Fe3Co2Pt (Imma, No. 74), (001) biaxial strain, ε = +1% / PBE / density of electronic states g(E) within roughly 0.4 eV on either side of the Fermi level: 0.910 states/eV per atom / spin polarization P close to the Fermi level: -62.43 % / largest local spin magnetic moment μ_spin: 2.824 μ_B / strain energy per atom: 1.932 meV atom⁻¹ / average of the two in-plane principal stresses (tension taken as positive): 2.560 GPa